{"formula": "gaseous TaF2", "case": "name: tantalum difluoride", "xc": "B2GP-PLYP-D3(BJ)//ωB97X-D3(BJ)", "remark": "the doublet is spin-contaminated, so the true gap may differ much; a ground state's spin is unsure", "electronic spin-state splitting E_doublet − E_quartet [eV]": 0.11}
{"formula": "amorphous InGaZnO4", "case": "O atom (bonded to 2 In and 1 Zn; 3.70 Å from the defect) at an O vacancy holding one H (charge +1; as H on metal; the missing O was bonded to 3 In; nearest metals In at 2.0 Å, In at 2.1 Å, In at 2.3 Å, Zn at 3.1 Å and In at 3.1 Å)", "xc": "HSE06 on r2SCAN geometries", "remark": "such values missed their lab check; a learned potential made the glass", "electric quadrupole coupling constant C_Q of the O-17 nucleus [MHz]": 3.38}
{"formula": "gaseous phosphorus pentafluoride (PF5)", "case": "F atom (bonded to P; F-P 1.58 Å; one of 2 alike), isolated molecule", "xc": "r2SCAN on r2SCAN+rVV10 geometries", "net Bader charge of the fluorine atom in the ground state [e]": -0.79, "atoms-in-molecules (AIM) charge on F with the core vacancy present and its charge counted [e]": 0.02}
{"formula": "an SnS-type monolayer of GeS", "case": "at +2% biaxial strain, relaxed from a polar start", "xc": "LDA", "remark": "not checked against measurements", "calculated energy gap [eV]": 1.46}
{"formula": "amorphous In-Ga-Zn-O (In:Ga:Zn = 3:1:1)", "case": "Ga atom (bonded to 5 O; 3.76 Å from the defect) at an O vacancy (charge 0; the missing O was bonded to 3 In; nearest metals In at 1.7 Å, In at 2.0 Å, In at 2.6 Å, Zn at 3.3 Å and In at 3.6 Å)", "xc": "HSE06 on r2SCAN geometries", "remark": "such values missed their lab check; a learned potential made the glass", "⁷¹Ga quadrupole coupling constant (C_Q) [MHz]": 13.5}
{"formula": "Pb dissolved interstitially in low-k organosilicate glass (SiCOH) with two CH3 groups for every three Si", "case": "defect charge +1, energetically preferred site of each cell, arithmetic mean over cells", "xc": "r²SCAN", "remark": "the glass is a bond-switching model", "QTAIM charge of Pb [e]": 0.88, "total magnetization [μB]": 1}
{"formula": "gas-phase reaction P(NH2)3 → P(NH2)2 + NH2", "xc": "a collision-limit estimate on r2SCAN-D4//PBE0-D3(BJ)", "remark": "not checked against measurements", "log10 of the upper limit to the high-pressure-limit rate constant (s⁻¹) at 200 °C": -16.5, "log10 of the upper limit to the high-pressure-limit rate constant (s⁻¹) at 300 °C": -10.4, "log10 of the upper limit to the high-pressure-limit rate constant (s⁻¹) at 400 °C": -6.0}
{"formula": "single Hf atom on freestanding 1T-PtSe2 monolayer with two Se vacancies at nearest sites on opposite faces", "xc": "RPBE on r2SCAN+rVV10 geometries", "remark": "not checked against measurements; a trap on the path costs more to leave", "trans-sheet penetration energy barrier measured from the as-landed position [eV]": 1.06}
{"formula": "adsorbate-free Si(001)-(2x1)", "case": "band of the Si-C stretch of CH3 bonded to Si (mixed with the wag of SiH2 bonded to C and Ge; one mode per cell) at the reacting site after the step SiH3CH3(g) → SiH2CH3* + H* (at neighbouring atoms of two dimers in one row (bare Ge and bare Ge)), cell area 2.4 nm²", "xc": "rev-vdW-DF2", "remark": "not checked against measurements; the product may have lower forms", "IR intensity per cell with the field normal to the surface [km/mol]": 7.0}
{"formula": "Al2O3/GaN(0001) interface with a nearby oxygen vacancy", "case": "1.1 Å into the amorphous Al2O3 from interface 2, the N face, (000-1), of GaN against Al2O3, total charge +1, reaction: H in the O vacancy → the vacancy + H on a nearby anion", "xc": "r2SCAN + transition-state theory with a kT/h prefactor", "remark": "one path at one site in one model; not checked against measurements", "log10 of the zero-point-energy-corrected forward reaction frequency in Hz (s⁻¹) at 125 °C": -13.8, "log10 of the zero-point-energy-corrected forward reaction frequency in Hz (s⁻¹) at 400 °C": -2.7, "log10 of the ZPE-corrected reverse rate constant in s⁻¹ at 125 °C": 6.4, "log10 of the ZPE-corrected reverse rate constant in s⁻¹ at 400 °C": 9.3}
{"formula": "zinc-blende GaAs", "sg": "F-43m, no. 216", "case": "Cd substituting for Ga, q = -1, no scattering by free electrons or holes", "xc": "r2SCAN + T-matrix and Boltzmann transport", "remark": "this method missed its lab check on dopants that give free carriers; the defect's scattering is probably a little low", "critical defect density n_c for a 10% loss of lattice thermal conductivity (LTC) at 300 K [cm⁻³]": 9.8e+18, "critical defect density n_c for a 50% loss of lattice thermal conductivity (LTC) at 300 K [cm⁻³]": 2.5e+20}
{"formula": "alpha-Nb2C", "sg": "Pnma, no. 62", "case": "r²SCAN geometry, b < c < a setting", "xc": "HSE06", "areal ballistic conductance for transport normal to the (001) plane [×10¹⁵ S/m²]": 0.215, "areal ballistic conductance for transport normal to the (100) plane [×10¹⁵ S/m²]": 0.172, "areal ballistic conductance for transport normal to the (010) plane [×10¹⁵ S/m²]": 0.171, "areal ballistic conductance for transport normal to the (110) plane [×10¹⁵ S/m²]": 0.173, "areal ballistic conductance for transport normal to the (101) plane [×10¹⁵ S/m²]": 0.211, "areal ballistic conductance for transport normal to the (011) plane [×10¹⁵ S/m²]": 0.186}
{"formula": "gaseous FeI", "case": "name: iron monoiodide", "xc": "binary-encounter-Bethe (BEB) theory on Hartree-Fock orbitals with an ωB97M-V threshold", "remark": "not checked against measurements; Hartree-Fock's electronic state may differ from DFT's; a ground state's spin is unsure", "total electron-impact ionization cross section at 50 eV [Å²]": 9.44, "total electron-impact ionization cross section at 70 eV [Å²]": 9.20, "total electron-impact ionization cross section at 100 eV [Å²]": 8.44, "total electron-impact ionization cross section at 200 eV [Å²]": 6.35, "total electron-impact ionization cross section at 500 eV [Å²]": 3.69, "total electron-impact ionization cross section at 1000 eV [Å²]": 2.26}
{"formula": "Ta(NMe2)5 adsorbed on bare Ru(0001)", "case": "coverage 0.99 per nm², intact", "xc": "r2SCAN+rVV10", "remark": "at best metastable, as a reacted form is lower in r2SCAN+rVV10", "total Bader charge summed over the adsorbate atoms, net of nuclear charge [e]": -0.25, "Δφ upon adsorption [eV]": -1.90}
{"formula": "gaseous Mo(MeCp)⁺", "case": "triplet, cation of: (methylcyclopentadienyl)molybdenum", "xc": "B2GP-PLYP-D3(BJ)//ωB97X-D3(BJ)", "remark": "the singlet is spin-contaminated, so the true gap is probably about twice this", "E(singlet) − E(triplet) [eV]": 0.31}
{"formula": "diamond-cubic Ge", "case": "H interstitial complexed with C on a lattice site, net magnetization 1 μB (q = 0), 0 μB (q = -1), metastable geometry for q = 0", "xc": "r²SCAN", "remark": "it has rearranged away from the named sites; one charge would lose its carrier to a band; depends on the cell's size; such energies were too low in their lab check", "vertical emission energy for radiative capture of an electron by the defect in charge state 0 [eV]": 0.24, "vertical hole photoionization energy of the defect in charge state 0 [eV]": 0.21}